iridium monosilicide in #62, Os-on-Si substitution, chemical-potential range limited by precipitation of the pure elements or by vacancies forming spontaneously, without other compounds as competing phases by optB86b-vdW on r²SCAN geometries (remark: not checked against measurements) => heat of solution of bulk osmium at the Ir-rich limit 2.36 eV, heat of solution of bulk osmium at the Si-rich limit 3.65 eV
zirconium disilicide in #63, Re interstitial by optB86b-vdW on r²SCAN geometries (remark: not checked against measurements) => solution energy of Re relative to bulk Re 0.81 eV
interstitial Mo in amorphous Zr2Al2O7, charge state +5, EF at midgap, averaged over the lowest-energy site of each cell by r2SCAN meta-GGA (remark: not checked against measurements; a learned potential made the glass) => solution energy relative to bulk Mo 1.72 eV, solution energy with a gas-phase Mo atom as reference -3.89 eV
cobalt disilicide in #225, Ca-on-Co substitution, chemical-potential range limited by precipitation of the pure elements or by vacancies forming spontaneously, without other compounds as competing phases by r2SCAN meta-GGA (remark: not checked against measurements) => heat of solution of bulk calcium at the Co-rich limit 4.66 eV, heat of solution of bulk calcium at the Si-rich limit 3.43 eV
GeO2 (amorphous), one Ar atom, lowest-energy site in one cell, centered 3.38 Å from the nearest atom of the pristine glass, shortest contact Ar–O 3.39 Å by PBE0-D3(BJ) on r²SCAN+rVV10 geometries (remark: not checked against measurements; a learned potential made the glass) => E_sol (vs. free gas, < 0 if bound) -0.22 eV
tantalum hemicarbide in #164, Mg interstitial by optB86b-vdW on r²SCAN geometries (remark: not checked against measurements) => solution energy of Mg relative to bulk Mg 6.93 eV
interstitial Be in amorphous Ta4N, geometry-optimized from the largest cavities, site average by PBEsol on r²SCAN geometries (remark: not checked against measurements; a learned potential made the glass) => solution energy relative to bulk Be -0.77 eV
titanium in #194, Ir on a lattice site by r2SCAN meta-GGA (remark: not checked against measurements) => solution energy of Ir relative to bulk Ir -1.30 eV